[LAK] cubic Mg₃CdIr₄Rh₄Al₄ (space group P4̄3m) (remark: doubtful): mean density of states in a window of roughly ±0.4 eV centred on EF = 0.294 states/eV per atom
[optB88-vdW] orthorhombic Zr₃InN (space group Cmcm), point defect V_Zr⁰ (15-fold site), 30-atom cell, μi = μi(pure element) (remark: doubtful: it includes the strain energy of another functional's geometry): formation energy = 3.08 eV
[r²SCAN+SOC] hexagonal CaPtSn(101̄0) slab (space group P6̄2m), 12.7 Å thick film (remark: doubtful: it includes the strain energy of another functional's geometry): surface energy σ = 1.01 J/m^2
[PBEsol+DMFT] tetragonal TiCoGe₂ (space group P4/nmm): maximum PM-phase persistent d-shell moment = 0.148 Bohr magnetons, maximum instantaneous local moment of a d shell = 1.623 Bohr magnetons, effective mass enhancement = 1.252
[HSE06+D3(BJ)] triclinic AuTeH (space group P1̄), point defect Bi_Te, on 1 of 12 sublattice sites: mean density of states in a window of roughly ±0.4 eV centred on EF = 0.094 states/eV per atom
[WC] orthorhombic SrLa₅Ag₆ (space group Cmmm) (remark: doubtful: it includes the strain energy of another functional's geometry): enthalpy of formation = -0.22 eV per atom
[HSE06+D3(BJ)] monoclinic Sn₄PtS₈Se₂ (space group Cm): calculated lowest direct bandgap = 1.987 eV
[DFT-HSE06] tetragonal ScHfCu (space group I4mm), point defect Hf_Sc⁰, 27-atom supercell: mean density of states in a window of roughly ±0.4 eV centred on EF = 0.860 states/eV per atom
[DFT-PBEsol] tetragonal RbKBrI (space group P4/mmm): lattice parameter a = 4.892 Å, lattice constant c = 7.034 Å
[SevenNet-0 (machine-learned potential)] TiTaIn2 (space group P4/mmm): volume per atom = 19.3 Å3/atom
[SevenNet-0 (machine-learned potential)] Pd4In3Al (space group P4/mmm): elastic modulus C44 = 31.44 GPa, polycrystalline Poisson's ratio ν (Hill average) = 0.431, polycrystalline longitudinal sound velocity = 4.047 km s⁻¹, transverse sound velocity vt of the polycrystalline aggregate = 1.406 km s⁻¹, Debye temperature from elastic constants = 184.4 K
[DFT-r2SCAN] Cs3H2F (space group Immm): volume per atom = 30.2 Å3/atom
[HSE06+D3] monoclinic Hf₃TiS₂Se₆ (space group C2), atomically thin sheet, number of layers: 2: VBM depth below vacuum = 6.08 eV
[DFT-PBEsol] SrY4In5 (space group P4/mmm), (101) surface, 11.1 Å film: surface energy σ = 1.14 J/m^2
[DFT-HSE06] Zr4CN2O (space group Cmmm): polycrystalline longitudinal sound velocity = 7.810 km s⁻¹, transverse sound velocity vt of the polycrystalline aggregate = 4.536 km s⁻¹, Debye temperature from elastic constants = 651.2 K
[rVV10] orthorhombic GaAlS₃ (space group Cmc2₁), atomically thin sheet, number of layers: 2: VBM depth below vacuum = 6.66 eV